First-principles data

amorphous phase of In-Ga-Zn-O with 5:1:3 cation stoichiometry, In atom (neighbours O at 2.07, 2.09, 2.09, 2.16 and 2.24 Å; nearest metal Zn at 2.98 Å; 2.87 Å from the defect) at interstitial H (charge +1; as a hydroxyl; nearest metals Ga at 2.5 Å, In at 2.6 Å, In at 2.6 Å, In at 2.9 Å and In at 3.1 Å)
functional: HSE06 ΔSCF on r²SCAN geometries
remark: not checked against measurements; a learned potential made the glass; without the cell's charged background, about 0.2 eV higher per unit of positive charge
In 3d core-level binding energy shift relative to the In average in the defect-free film: 0.25 eV